Simulation summary

| Crystal | Symmetry | System | Method | Remark | Result |
|---|---|---|---|---|---|
| a 3-atom Al cluster on bare rutile TiO2(110) | - | lowest form found, unreacted with the surface | rev-vdW-DF2 | the same calculation in r2SCAN+rVV10 missed its lab check; an atom lies within the surface; the lowest form lies wholly beneath the top layer; depends on the slab's thickness | energy per atom relative to the bulk metal -0.94 eV; binding energy per atom against free atoms (positive if bound) 4.29 eV |
| O segregated at the fcc Al Σ5 (210)[001] symmetric tilt GB | - | interstitial, 2.8 solute atoms per nm² | r2SCAN | - | shortest O-Al distance 1.87 Å; expansion normal to the boundary, relative to the clean one 0.17 Å |
| a regular Si-Si bond with added NH near the interface of SiO2 on Si(001) | - | 0.2 Å into the amorphous SiO2 from interface 2 | r2SCAN | one site in one model; a lower structure may be missing; not checked against measurements | passivation reaction energy (negative if exothermic) exchanging atoms with N2 molecules and H2 molecules (Fermi level at mid-gap of Si) -1.19 eV; passivation reaction energy (negative if exothermic) from NH3, releasing H2 (Fermi level at mid-gap of Si) -0.20 eV |
| protonolysis reaction In(CH₃)₃(g) + PH₃(g) → In(CH₃)₂(PH₂)(g) + CH₄(g) | - | - | CCSD(T)//ωB97X-D3(BJ) | - | reaction enthalpy at 298 K -76.1 kJ/mol |
| hydrogen-terminated germanium (100)-(2×1) with one hydrogen atom at each end of every dimer | - | band of the Ge-Si stretch of Si bonded to three C and Ge (one mode per cell) at the reacting site after the step Ge-H* + SiMe3(NMe2) → Ge-SiMe3* + HNMe2, 1.3 nm² cell | rev-vdW-DF2 | the product may have lower forms | mean length of the stretching bonds 2.419 Å |
| Mg solute at the Σ9 (221)[1-10] STGB in fcc Ir | - | 1.13 solute atoms per nm² | r2SCAN | this method missed its lab check | segregation energy from its most stable site in bulk Ir (negative if bound) (most stable site) -0.24 eV |
| unsupported (101) thin film of I41/amd anatase TiO₂ with a thickness of 6 metal-atom layers | - | 2×1 cell, bare, doped with 1 Al for Ti and 1 F for O per 39 Å² cell, dopants in the outermost cation layer | one-shot HSE06 on r2SCAN+rVV10 orbitals and geometries | not checked against measurements; the k-mesh can miss a band edge | ionisation energy (face near the dopants) 8.47 eV; ionisation energy (far face) 8.39 eV |
| pristine Ru(0001) | - | band of the antisymmetric Ru-O stretch of O bonded to three Ru (2 modes per cell) at the reacting site after the step OMe* → O* + CH3* (earlier: OMe is adsorbed alone), 1.0 nm² cell | r2SCAN+rVV10 | such values missed their lab check in r2SCAN+rVV10; the product may have lower forms | harmonic wavenumber (intensity-weighted mean) 428 cm-1; harmonic wavenumber with D in place of H 428 cm-1 |
| gas-phase reaction CoCp(CO)2 + Si(OH)(OSiH3)3 → Co(OH)(CO)2 + Si(OSiH3)3(cyclo[CHCHCHCHCH]) | - | second reactant: a molecular model of a lone silanol; surface modeled: silica | ωB97X-D3(BJ) | another of the model's groups binds in the highest saddle, which may lie too low | activation entropy at 298 K and 1 bar (from separated reactants, triplet path) -221.7 J/(mol K); zero-point contribution to the activation enthalpy (from separated reactants, triplet path) -3.2 kJ/mol |
| α-Al₂O₃ | R-3c | point defect Sc_Al, charge -1, 1 unpaired electron, no free-carrier scattering, 1e20 defects/cm³, averaged over directions | PBEsol (partly with r2SCAN force constants) + T-matrix and Boltzmann transport | the same calculation in r2SCAN missed its lab check on dopants that give free carriers; the defect's scattering is probably a little low; leaves out scattering by the defect's spin or reorientation; sensitive to a small gap between the defect's levels | lattice thermal conductivity at 300 K (with only the defect's force-constant change) 32.8 W/(m K) |
| scission of surface-bound CCHCHCHCCC into surface-bound CCHCHCHC and C2 on the Al/Ru termination of RuAl(110) | - | - | harmonic transition-state theory on RPBE//rev-vdW-DF2 | - | log10 of the forward rate constant in s⁻¹ (200 °C) 5.7; log10 of the forward rate constant in s⁻¹ (300 °C) 6.9; log10 of the forward rate constant in s⁻¹ (400 °C) 7.9; log10 of the backward rate constant in s⁻¹ (300 °C, per site at unit coverages) 5.6 |
| iPrOH adsorbed on GaN(0001), with OH on three in four of the top Ga atoms and H2O on the rest | - | coverage 0.95 per nm², intact | RPBE-D3//r2SCAN+rVV10 | not checked against measurements; the slab has an unscreened polarization field; the surface is metastable, as it has a lower form | adsorption energy (negative if bound) -0.71 eV |
| amorphous SiO₂ surface with 4.1 OH groups per nm² | - | band of the antisymmetric deformation of CH3 bonded to C (2 modes per cell) at the reacting site after the step O-H* + SiMe3(OEt) → O-SiMe2(OEt)* + CH4, 1.5 nm² cell | PBEsol | not checked against measurements; one small patch, and a learned potential made the glass; the product may have lower forms | infrared intensity (per cell, field normal to the surface) 2.2 km/mol |
| N substituting for O, with F added, near the a-HfO₂/a-In₂O₃ interface | - | 5.5 Å into the amorphous In2O3 from interface 1 | HSE06 | one site in one model; includes a wider rearrangement of the stack; an unsure charge correction; its depth differs with its charge; not checked against measurements | binding energy (positive if bound) relative to a free F atom (charge +6 before and after) 4.16 eV; binding energy (positive if bound) relative to a free F atom (Fermi level at the VBM of amorphous In2O3) 2.17 eV; binding energy (positive if bound) relative to a free F atom (Fermi level at mid-gap of amorphous In2O3) 3.19 eV |
| rearranged amorphous Si₃N₄ with F and NH | - | one impact of a neutral 5 eV H atom, incident along the normal, on a line that passes 1.77 Å from H 0.7 Å above the top and 1.30 Å from N at the top, slab at 0 K, depths below the host's highest atom, negative above it | r2SCAN molecular dynamics | one trajectory, not a mean; a learned potential made the glass | gain in potential energy (at 0.3 fs) -0.02 eV; gain in potential energy (at 2.3 fs) -0.02 eV; gain in potential energy (at 4.4 fs) 0.06 eV; gain in potential energy (at 6.4 fs) 0.45 eV; gain in potential energy (at 8.7 fs) 1.42 eV; gain in potential energy (at 11.4 fs) 3.06 eV |
| amorphous Si2N2O with 1.7 NH2, 3.4 OH and 3.4 NH per nm² | - | etch step (*NH)2(*O)SiF + HF(g) + NH3(g) → (*NH)2SiF2 + *OH + NH3(g) (HF breaking the Si-O back bond, with NH3 as the proton's relay), at the Si that starts bonded to F at 1.59, O at 1.64, N at 1.69 and N at 1.71 Å, whose 1.64 Å bond breaks, 1.18 nm² cell | r2SCAN+rVV10 | not checked against measurements; its edge-sharing tetrahedra may be unusually reactive; one patch of a glass that a learned potential made; one site of one small amorphous model; the surface is metastable, as it has a lower form | reaction energy (from the separated reactants to the separated products) -0.84 eV; reaction energy (from the separated reactants to the adsorbed products, before desorption) -1.22 eV; desorption energy of the gaseous product 0.37 eV |